crystal & space group & system & method & remark & result \\
\hline
Sr$_2$Pt$_3$AuGa$_4$ & P-4m2 & +2% (001) biaxial strain & hybrid DFT (HSE06) & - & density of states within about 0.2 eV of the Fermi level 0.357 states/eV per atom \\
AlW$_8$ & I4/mmm & - & DFT (PBEsol) & - & density of states within about 0.2 eV of the Fermi level 0.531 states/eV per atom \\
Cr3Si-type Mo$_3$Pt & - & - & hybrid DFT (HSE06) & - & density of states within about 0.2 eV of the Fermi level 0.574 states/eV per atom \\
ScNi$_2$ & Fd-3m & - & hybrid DFT (HSE06) & - & density of states within about 0.2 eV of the Fermi level 0.454 states/eV per atom \\
CuGeNS & R3m & - & DFT (LDA) & - & density of states within about 0.2 eV of the Fermi level 0.238 states/eV per atom; mean Fermi velocity 3.377 10⁵ m/s \\
TiOsFeAl & F-43m & +1.2% (001) biaxial strain & DFT (PBEsol) & - & density of states within about 0.2 eV of the Fermi level 0.827 states/eV per atom; mean Fermi velocity 2.631 10⁵ m/s; spin polarisation near the Fermi level -56.74 %; largest spin moment on one atom 0.869 μB; magnetocrystalline anisotropy (positive for an easy axis) -0.082 meV/atom; magnetocrystalline anisotropy per volume (positive for an easy axis) -0.987 MJ/m³ \\
Ti4NiGaN2 & P-6m2 & - & BEEF-vdW & - & density of states within about 0.2 eV of the Fermi level 0.762 states/eV per atom \\
YNiAlGa & Cmc2$_1$ & - & hybrid DFT (HSE06) & - & density of states within about 0.2 eV of the Fermi level 0.327 states/eV per atom; shear modulus (Hill average) 59.31 GPa; Young's modulus (Hill average) 147.8 GPa; Poisson's ratio (Hill average) 0.246; longitudinal speed of sound in a polycrystal 5.503 km/s; transverse speed of sound in a polycrystal 3.193 km/s \\
TiF$_3$Cl & Pm-3m & - & DFT (LDA) & doubtful: the run may have ended in a false, metastable or unconverged electronic or spin state & density of states within about 0.2 eV of the Fermi level 1.318 states/eV per atom \\
cubic perovskite BaNbO$_3$ & - & under an applied pressure of 2 GPa & DFT (r2SCAN) & - & density of states within about 0.2 eV of the Fermi level 0.249 states/eV per atom; shear modulus (Hill average) 103.6 GPa; Young's modulus (Hill average) 263.8 GPa; elastic constant C11 365.6 GPa; elastic constant C12 108.1 GPa; elastic constant C44 89.49 GPa \\
AgSnSb & P3m1 & -0.5% (0001) biaxial strain & vdW-DF2 & - & density of states within about 0.2 eV of the Fermi level 0.532 states/eV per atom; mean Fermi velocity 6.998 10⁵ m/s; energy relative to the unstrained cell 0.215 meV/atom; mean in-plane stress, positive in tension -0.135 GPa \\
Nd$_2$MnO$_4$ & I4/mmm & in the Nd$_2$CuO$_4$ lattice & PBEsol+SOC & doubtful: the average over energy may be far from the value at the Fermi level itself, and can even change the other way & density of states within about 0.2 eV of the Fermi level 1.638 states/eV per atom \\
Nb$_3$Cr$_2$Mo$_3$ & Immm & in the Nb$_3$W$_2$Mo$_3$ lattice & r2SCAN+rVV10 & - & density of states within about 0.2 eV of the Fermi level 0.558 states/eV per atom \\
CoB & I41/amd & - & DFT (r2SCAN) & - & density of states within about 0.2 eV of the Fermi level 0.628 states/eV per atom \\
V$_5$Se$_2$ & I4/mmm & shear strain of +4.5% between the [100] and [001] directions & HSE12 & - & density of states within about 0.2 eV of the Fermi level 0.451 states/eV per atom \\
SrNiPb2 & Cmcm & at 3 GPa & DFT (PBEsol) & - & density of states within about 0.2 eV of the Fermi level 0.569 states/eV per atom \\
IrPdGe & P4/nmm & +2% (100) biaxial strain & r2SCAN+rVV10 & - & density of states within about 0.2 eV of the Fermi level 0.603 states/eV per atom \\
Rb$_2$NbI$_6$ & Fm-3m & - & DFT (r2SCAN) & - & density of states within about 0.2 eV of the Fermi level 1.068 states/eV per atom; shear modulus (Hill average) 5.70 GPa; Young's modulus (Hill average) 14.74 GPa; elastic constant C11 16.54 GPa; elastic constant C12 9.62 GPa; elastic constant C44 7.95 GPa \\
CrAu$_3$ & Pm-3m & -1% (001) biaxial strain & hybrid DFT (HSE06) & - & density of states within about 0.2 eV of the Fermi level 0.240 states/eV per atom; spin polarisation near the Fermi level -31.51 %; largest spin moment on one atom 4.145 μB \\
WTi$_2$S$_2$Se$_4$ & P3m1 & in the WMo$_2$S$_2$Se$_4$ lattice & rev-vdW-DF2 & - & density of states within about 0.2 eV of the Fermi level 0.305 states/eV per atom \\
La6C2BiSb & Fm-3m & - & HSE03 & - & density of states within about 0.2 eV of the Fermi level 0.629 states/eV per atom; shear modulus (Hill average) 42.54 GPa; Young's modulus (Hill average) 105.0 GPa; elastic constant C11 138.5 GPa; elastic constant C12 29.57 GPa; elastic constant C44 36.04 GPa \\
NpSe2 & P4/nmm & - & WC & - & density of states within about 0.2 eV of the Fermi level 2.110 states/eV per atom; spin polarisation near the Fermi level 90.48 %; largest spin moment on one atom 3.611 μB \\
NbPt & P2/m & +2.25% shear strain between [001] and [010] & DFT (r2SCAN) & - & density of states within about 0.2 eV of the Fermi level 0.532 states/eV per atom; energy relative to the unstrained cell 2.364 meV/atom; shear stress 2.064 GPa \\
RuPdAs & F-43m & in the RuPdP lattice & AM05 & - & density of states within about 0.2 eV of the Fermi level 0.362 states/eV per atom; mean Fermi velocity 7.640 10⁵ m/s \\